Simulation summary

formula & symmetry & case & method & remark & result & measured \\
\hline
C49 HfSi2 & Cmcm & - & DFT (PBEsol) & - & density of states within about 0.4 eV of the Fermi level 0.261 states/eV per atom & - \\
hexagonal Ti$_3$PtC$_2$ & P6$_3$/mmc, no. 194 & $\mathrm{V_{Pt}}^{0}$ center, supercell size: 48 atoms & DFT (r2SCAN) & - & density of states within about 0.4 eV of the Fermi level 0.536 states/eV per atom & - \\
hexagonal Ni$_2$InBi & P$\bar{6}$m2, no. 187 & $\mathrm{Sn_{Bi}}$ center (site 1 of 2), site fraction 1/9 & hybrid DFT (HSE06) & - & density of states within about 0.4 eV of the Fermi level 0.400 states/eV per atom & - \\
TaPd & P4/nmm & Ca substituting for Ta, 1 in 16 & r²SCAN+SOC & - & density of states within about 0.4 eV of the Fermi level 0.469 states/eV per atom & - \\
tetragonal TiTaC$_2$ & P4/mmm, no. 123 & $\mathrm{V_{C}}^{0}$ center (next to 2 Ta and 4 Ti), supercell size: 32 atoms & DFT (PBEsol) & doubtful & density of states within about 0.4 eV of the Fermi level 0.290 states/eV per atom & - \\
infinite-layer CaCuO$_2$ & - & $\mathrm{O_{i}}^{0}$ center, supercell size: 32 atoms & DFT (PBEsol) & - & density of states within about 0.4 eV of the Fermi level 0.239 states/eV per atom & - \\
La3FeAl3Si2 & P31m & As substituting for Si, 1 in 6 & DFT (r2SCAN) & - & density of states within about 0.4 eV of the Fermi level 0.485 states/eV per atom & - \\
tetragonal Ni$_3$AgAl$_4$ & P4/mmm, no. 123 & $\mathrm{Co_{Ni}}$ center (site 1 of 2), site fraction 1/12 & hybrid DFT (HSE06) & - & density of states within about 0.4 eV of the Fermi level 0.291 states/eV per atom & - \\
orthorhombic V$_2$AuS$_4$ & Imm2, no. 44 & $\mathrm{Au_{S}}^{0}$ center (3-fold site), supercell size: 35 atoms & DFT (PBEsol) & - & density of states within about 0.4 eV of the Fermi level 0.526 states/eV per atom & - \\
trigonal Y$_3$Pt$_2$Au$_3$ & P31m, no. 157 & - & hybrid DFT (HSE06) & - & density of states within about 0.4 eV of the Fermi level 0.466 states/eV per atom & - \\
D022 NbPd$_3$ & - & $\mathrm{Hf_{Pd}}$ center (site 1 of 2), site fraction 1/27 & rVV10 & - & density of states within about 0.4 eV of the Fermi level 0.563 states/eV per atom & - \\
Ca5Y3S8 & R-3m & neutral Y vacancy, 32-atom cell & TM & - & density of states within about 0.4 eV of the Fermi level 0.204 states/eV per atom & - \\
CaPd2Ag4 & I4/mmm & - & DFT (LDA) & - & density of states within about 0.4 eV of the Fermi level 0.340 states/eV per atom & - \\
cubic ZrAu$_2$Ga & Fm$\bar{3}$m, no. 225 & $\mathrm{Cu_{Au}}$ center, site fraction 1/16 & r²SCAN+D3(BJ)+SOC & - & density of states within about 0.4 eV of the Fermi level 0.315 states/eV per atom & - \\
C14 Laves phase TmRe$_2$ & - & - & DFT (PBEsol) & - & density of states within about 0.4 eV of the Fermi level 2.637 states/eV per atom; spin polarisation near the Fermi level -73.93 %; largest spin moment on one atom 1.480 μB & - \\
rhombohedral Co$_2$AuSi$_4$ & R$\bar{3}$m, no. 166 & $\mathrm{Ag_{Au}}$ center, site fraction 1/4 & r²SCAN+SOC & - & density of states within about 0.4 eV of the Fermi level 0.369 states/eV per atom & - \\
tetragonal MoIr$_2$Al & P4/mmm, no. 123 & $\mathrm{Mn_{Ir}}$ center, site fraction 1/16 & hybrid DFT (HSE06) & - & density of states within about 0.4 eV of the Fermi level 0.267 states/eV per atom & - \\
tetragonal ordered Zr$_{0.5}$Ti$_{0.5}$PdCuAl & P$\bar{4}$m2, no. 115 & $\mathrm{Cu_{Pd}}^{0}$ center, supercell size: 32 atoms & hybrid DFT (HSE06) & - & density of states within about 0.4 eV of the Fermi level 0.290 states/eV per atom & - \\
tetragonal Sr$_2$Zn$_3$Al$_4$Si & P$\bar{4}$m2, no. 115 & $\mathrm{Zn_{i}}^{0}$ center, supercell size: 30 atoms & AM05 & - & density of states within about 0.4 eV of the Fermi level 0.317 states/eV per atom & - \\
FeCo4Ni4 & I4/mmm & - & DFT (r2SCAN) & - & density of states within about 0.4 eV of the Fermi level 0.943 states/eV per atom; spin polarisation near the Fermi level -71.69 %; largest spin moment on one atom 3.006 μB & - \\
MnFeAs & P-62m & - & hybrid DFT (HSE06) & - & density of states within about 0.4 eV of the Fermi level 0.367 states/eV per atom; spin polarisation near the Fermi level -11.94 %; largest spin moment on one atom 3.704 μB & MnFeAs (tetragonal, P4/nmm): ordered moment 3.6 μB (for Mn, 290 K) \\
hexagonal PdWP$_2$ & P6$_3$/mmc, no. 194 & $\mathrm{S_{P}}$ center, site fraction 1/16 & r²SCAN+SOC & - & density of states within about 0.4 eV of the Fermi level 0.271 states/eV per atom & - \\
orthorhombic YGe$_2$ & Fddd, no. 70 & - & vdW-DF2 & - & density of states within about 0.4 eV of the Fermi level 0.371 states/eV per atom & - \\
tetragonal SrRuSi$_3$ & I4mm, no. 107 & $\mathrm{As_{Si}}$ center (4-fold site), site fraction 1/27 & DFT (r2SCAN) & - & density of states within about 0.4 eV of the Fermi level 0.473 states/eV per atom & - \\